{"compound": "Fe₄PtNi", "space_group": "Cmmm, orthorhombic", "method": "DFT (r2SCAN)", "calculated band gap [eV]": 0.0}
{"compound": "CrBrI₂", "space_group": "Cmcm, orthorhombic", "method": "rev-vdW-DF2+U", "remark": "not the ground state", "calculated band gap [eV]": 0.6}
{"compound": "Ti2BiSb3", "space_group": "Fmm2", "method": "DFT-PBEsol", "density of states within about 0.2 eV of the Fermi level [states/eV per atom]": 0.368}
{"compound": "KLaHf₂O₆", "space_group": "Amm2, orthorhombic", "method": "DFT-PBEsol", "lattice constant a [Å]": 8.221, "lattice constant b [Å]": 5.746, "lattice constant c [Å]": 5.772, "density [g/cm³]": 7.686, "mean distance to the nearest neighbour [Å]": 2.177}